{"compound": "Br-covered Si(100) at 13.5 Br atoms/nm², starting from the clean p(2×2) buckled-dimer surface", "system": "removal of one surface atom as SiBr4(g), 1.18 nm² slab cell", "method": "RPBE//r2SCAN+rVV10", "remark": "not checked against measurements; a rebuilt layer, which a real surface needn't reach; an upper bound", "energy of removal at the most favourable site found, using surface ligands where any are needed [eV]": -0.49}
{"compound": "alpha-quartz silica", "space_group": "P3221", "system": "Si-site Ir (Ir_Si), total magnetic moment 0 μB for q = +1 and 1 μB for q = 0, metastable configuration at q = 0", "method": "HSE06", "donor level (1+/0) above Ev [eV]": 2.51, "donor level (1+/0) below Ec [eV]": 5.31}